Simulation summary

* amorphous Si3N4 with 4.3 NH2 and 4.3 NH per nm², bis(ethylbenzene)molybdenum adsorbed on a full inhibitor layer of acetic acid (bound by AcOH + NH2* → C2H3O2* + NH3; 4.3 per nm²), less one molecule per cell,, 1.16 nm² cell: transition-state theory on r2SCAN+rVV10 (remark: not checked against measurements; one patch of a glass that a learned potential made; the slab has a lower form; with estimated vibrations) activation energy for molecular desorption from the Arrhenius equation at 250 °C 0.96 eV, log₁₀ of the Arrhenius prefactor for desorption of the intact molecule, in s⁻¹, at 250 °C 18.4, decadic logarithm of the molecular desorption rate constant in s⁻¹ at 150 °C 7.0, decadic logarithm of the molecular desorption rate constant in s⁻¹ at 250 °C 9.2, decadic logarithm of the molecular desorption rate constant in s⁻¹ at 350 °C 10.7
* amorphous Al$_2$O$_3$ with 7.2×10¹⁴ OH/cm², diethylzinc adsorbed, 1.11 nm² cell: transition-state theory on ωB97M-V//r2SCAN+rVV10 (remark: not checked against measurements; one patch of a glass that a learned potential made; the slab has a lower form) activation energy for molecular desorption from the Arrhenius equation at 250 °C 1.06 eV, decadic logarithm of the molecular desorption rate constant in s⁻¹ at 150 °C 4.7, decadic logarithm of the molecular desorption rate constant in s⁻¹ at 250 °C 7.1, decadic logarithm of the molecular desorption rate constant in s⁻¹ at 350 °C 8.7, decadic logarithm of the molecular desorption rate constant in s⁻¹ at 450 °C 9.9
* methylated a-SiO$_2$ representing SiOCH, with surface densities of 2.8 nm⁻² for Si-CH$_3$ and 1.4 nm⁻² for OH, bis(ethylcyclopentadienyl)ruthenium adsorbed on a full inhibitor layer of HCOOH (bound by HCOOH + OH* → CHO2* + H2O; 1.4 per nm²), less one molecule per cell,, 1.45 nm² cell: transition-state theory on optB88-vdW//r2SCAN+rVV10 (remark: not checked against measurements; one patch of a glass that a learned potential made; the slab may have a lower form; with estimated vibrations) activation energy for molecular desorption from the Arrhenius equation at 250 °C 0.76 eV, decadic logarithm of the molecular desorption rate constant in s⁻¹ at 150 °C 9.1, decadic logarithm of the molecular desorption rate constant in s⁻¹ at 250 °C 10.9, decadic logarithm of the molecular desorption rate constant in s⁻¹ at 350 °C 12.0
* clean TiN(100) surface, 1-octanethiol adsorbed, 1.78 nm² cell: transition-state theory on r2SCAN+rVV10 (remark: not checked against measurements) activation energy for molecular desorption from the Arrhenius equation at 250 °C 1.45 eV, log₁₀ of the Arrhenius prefactor for desorption of the intact molecule, in s⁻¹, at 250 °C 19.5, decadic logarithm of the molecular desorption rate constant in s⁻¹ at 150 °C 2.2, decadic logarithm of the molecular desorption rate constant in s⁻¹ at 250 °C 5.5, decadic logarithm of the molecular desorption rate constant in s⁻¹ at 350 °C 7.8, decadic logarithm of the molecular desorption rate constant in s⁻¹ at 450 °C 9.3
* bare ruthenium(0001), MoO2Cl2 adsorbed on a full inhibitor layer of (dimethylamino)trimethylsilane (bound by SiMe3(NMe2) → SiC5H14N* + ½ H2; 1.9 per nm²), less one molecule per cell,, 1.57 nm² cell: transition-state theory on optB88-vdW//r2SCAN+rVV10 (remark: not checked against measurements; with estimated vibrations) activation energy for molecular desorption from the Arrhenius equation at 400 °C 3.00 eV, decadic logarithm of the molecular desorption rate constant in s⁻¹ at 250 °C -11.6, decadic logarithm of the molecular desorption rate constant in s⁻¹ at 400 °C -5.1, decadic logarithm of the molecular desorption rate constant in s⁻¹ at 550 °C -1.0
* amorphous HfO2 with 6.7 OH per nm², HfCl4 adsorbed on a full inhibitor layer of butylamine (bound by BuNH2 + OH* → C4H10N* + H2O; 4.2 per nm²), 1.19 nm² cell: transition-state theory on ωB97M-V//r2SCAN+rVV10 (remark: not checked against measurements; it binds more strongly between the inhibitors; one patch of a glass that a learned potential made; rates may be too high at low temperature; with estimated vibrations) activation energy for molecular desorption from the Arrhenius equation at 250 °C 0.88 eV, decadic logarithm of the molecular desorption rate constant in s⁻¹ at 150 °C 8.1, decadic logarithm of the molecular desorption rate constant in s⁻¹ at 250 °C 10.1, decadic logarithm of the molecular desorption rate constant in s⁻¹ at 350 °C 11.5
* bare W(110), MoCl5 adsorbed on a full inhibitor layer of ethanethiol (bound by EtSH → C2H5S* + ½ H2; 6.1 per nm²), less one molecule per cell,, 1.48 nm² cell: transition-state theory on optB88-vdW//r2SCAN+rVV10 (remark: not checked against measurements; the inhibitors move aside, over an unknown barrier; with estimated vibrations) activation energy for molecular desorption from the Arrhenius equation at 400 °C 3.61 eV, decadic logarithm of the molecular desorption rate constant in s⁻¹ at 250 °C -16.2, decadic logarithm of the molecular desorption rate constant in s⁻¹ at 400 °C -8.4, decadic logarithm of the molecular desorption rate constant in s⁻¹ at 550 °C -3.5
* bare molybdenum(110), MoCl5 adsorbed on a full inhibitor layer of pentanenitrile (bound by BuCN → C5H8N* + ½ H2; 2.6 per nm²), 1.54 nm² cell: transition-state theory on optB88-vdW//r2SCAN+rVV10 (remark: not checked against measurements; with estimated vibrations) activation energy for molecular desorption from the Arrhenius equation at 400 °C 1.76 eV, decadic logarithm of the molecular desorption rate constant in s⁻¹ at 250 °C 1.1, decadic logarithm of the molecular desorption rate constant in s⁻¹ at 400 °C 4.9, decadic logarithm of the molecular desorption rate constant in s⁻¹ at 550 °C 7.3